Calculated properties

1. Ag3Pd, (100) thin film, thickness of about 10 Å, with substitution of the outermost Pd by Mg: PBE average nearest-neighbor distance 2.862 Å, thickness between the outermost atoms 8.247 Å, substituent–host nearest-neighbor distance in the film 2.886 Å
2. indium, (001) thin film, thickness of about 13 Å, with substitution of the outermost In by Ti: PBEsol (remark: doubtful) work function Φ 2.73 eV
3. (11-20)-oriented Ga2SbBi surface in R3m, 11.2 Å slab: r2SCAN E_vac − E_VBM 4.40 eV
4. (111)-oriented fluorite-type cobalt disilicide surface, 15.3 Å slab: LDA DOS within ~0.2 eV of EF 0.468 states/eV per atom
5. Mo2As2O in R-3m: PBEsol average volume per atom 19.6 Å3/atom
6. W2S3Te in P3m1, P substituting for S (site 3 of 3), 1 in 12: rev-vdW-DF2 substitution energy E_sub 1.51 eV
7. coesite (SiO2) in C2/c, Sb substituting for Si (site 2 of 2), 1 in 8: PBEsol theoretical max. energy gap near EF 3.481 eV, theoretical energy separation between the highest filled and lowest empty states 0.429 eV [experimental value: undoped SiO2 (phase not stated): band gap = 9.0 eV (300 K)]
8. Sn2SeS3 in P-3m1, Vac_S⁰ defect, 36-atom host supercell, chemical potentials taken from the elemental phases: r²SCAN+D3(BJ) formation enthalpy 2.23 eV
9. (100)-oriented Al3NAs2 surface in I-4m2, 9.4 Å slab: LDA E_vac − E_VBM 4.89 eV
10. LiNbO3-type ZnSnO3 in R3c, (11-20) surface, 10.7 Å film: LDA (remark: doubtful: it includes the strain energy of another functional's geometry) surface formation energy 1.79 J/m^2
11. BiSbTe3 in P2/m: PBE+D3(BJ) E_f -0.17 eV per atom
12. InAlGa2S6 in Cm, (010) surface, 5.5 Å film: PBEsol theoretical lowest direct band-gap energy E_dir 1.612 eV